Calculated properties

Formula  System  Method  Remark  Log10 of the net rate per site in s⁻¹, ignoring competing reactions (150 °C)  Log10 of the net rate per site in s⁻¹, ignoring competing reactions (250 °C)  Log10 of the net rate per site in s⁻¹, ignoring competing reactions (350 °C)
amorphous Al2O3 with 7.2 OH per nm²  reaction O-[C4H12NSi]* + AlMe2(OiPr) → O-AlMe(OiPr)* + [C4H12NSi]Me (AlMe2(OiPr) = isopropoxodimethylaluminium) at a full inhibitor layer of bis(dimethylamino)dimethylsilane (bound by SiMe2(NMe2)2 + H* → SiC4H12N* + C2H7N; 1.8 per nm²), 1.11 nm² cell, gas at 10 Pa  transition-state theory on rev-vdW-DF2//r2SCAN+rVV10  not checked against measurements; one patch of a glass that a learned potential made; the slab has a lower form; with estimated vibrations  -18.4  -13.6  -12.0